DFT results

At the r2SCAN level, monoclinic Pd3Ga2O9 (C2/m) shows a net magnetic moment of 0.00 μB/atom.

According to r2SCAN+rVV10, CuMn2P2N5 (Cmc21) has a net magnetic moment of 0.00 μB/atom.

According to r2SCAN, YSc2Al9 (Cmmm) has a net magnetic moment of 0.00 μB/atom.

According to PBEsol, rocksalt zirconium carbide has a net magnetic moment of 0.00 μB/atom.

At the r2SCAN+rVV10 level, Nb2O3F3 (P-3m1) shows a net magnetic moment of 0.08 μB/atom.

According to r2SCAN, trigonal Ta5NbC3 (P31m) has a net magnetic moment of 0.00 μB/atom.

At the HSE06 level, calciotantite (CaTa4O11) shows a net magnetic moment of 0.00 μB/atom.

According to r2SCAN, zircon thorium germanate has a net magnetic moment of 0.00 μB/atom.

At the r2SCAN+rVV10 level, tetragonal ZnAl2GeSb4 (I-42m) shows a net magnetic moment of 0.00 μB/atom.

At the r2SCAN level, trigonal CsKPdC2 (P3m1) shows a net magnetic moment of 0.00 μB/atom.

At the HSE06 level, K2Na2CaP14 (R-3) shows a net magnetic moment of 0.00 μB/atom.

According to revTPSS, Mo4Al3Ge5 (P1) has a net magnetic moment of 0.00 μB/atom.

According to r2SCAN, orthorhombic Pb2Cd3O7 (Cmc2_1) has a net magnetic moment of 0.00 μB/atom.

At the r2SCAN+rVV10 level, orthorhombic K4Li2WNiAs4 (I222) shows a net magnetic moment of 0.00 μB/atom.

At the HSE06 level, monoclinic SrB2C8 (C2/c) shows a net magnetic moment of 0.00 μB/atom.

According to r2SCAN, tetragonal SmNiBC (P4/nmm) (remark: 4f moments left out) has a net magnetic moment of 0.00 μB/atom.

According to r2SCAN, monoclinic Fe2GaAs2 (Pm) has a net magnetic moment of 0.00 μB/atom.

At the r2SCAN level, hexagonal MgAl (P-6m2) shows a net magnetic moment of 0.00 μB/atom.

At the PBEsol level, Li3SnTe (P4/nmm) shows a net magnetic moment of 0.00 μB/atom.

According to HSE06, triclinic Al6TeO12 (P-1) has a net magnetic moment of 0.00 μB/atom.

At the r2SCAN+U level, KMn2FeO6 (C2/m) (remark: the magnetic order is undecided) shows a net magnetic moment of 0.10 μB/atom.

According to r2SCAN, tetragonal calcium fluoroberyllate (I4_1/a) has a net magnetic moment of 0.00 μB/atom.

At the r2SCAN level, rhombohedral CuAl3Se (R-3m) shows a net magnetic moment of 0.00 μB/atom.

According to r2SCAN, tetragonal TiMoRe2 (I4/mmm) has a net magnetic moment of 0.00 μB/atom.